Computed values

Compound & Space group & Theory & Result \\
\hline
tetragonal Co2 Cu2 Ni1 Pt1 & P4/mmm, no. 123 & LDA & density of states within about 0.4 eV of the Fermi level 1.239 states/eV per atom; spin polarisation near the Fermi level -52.95 %; largest spin moment on one atom 1.609 μB \\
rhombohedral Nb3 O6 W1 & R3, no. 146 & HSE12 & density of states within about 0.4 eV of the Fermi level 0.412 states/eV per atom \\